Computed values

HSE06 ΔSCF gives a Si atom (bonded to 4 Si at 2.35 to 2.36 Å; 9.0 Å into the Si from the interface) in a stack of Si(001) with an overlayer of SiO2 (model 4) (remark: atoms' shifts narrowly missed their lab check; one small model of the interface; the frozen core made Si's shifts 12% too large in test molecules) a core-level Si 2p binding-energy shift (relative to the mean line inside the Si) of 0.00 eV.